{"formula": "Sc3Ru2PdIn3(10-10)", "sg": "P-62m, no. 189", "case": "19.8 Å thick film", "xc": "r²SCAN+SOC", "work function [eV]": 3.80}
{"formula": "TaPd2Cu(110)", "sg": "P4/mmm, no. 123", "case": "6.0 Å thick film", "xc": "PBEsol", "work function [eV]": 4.70}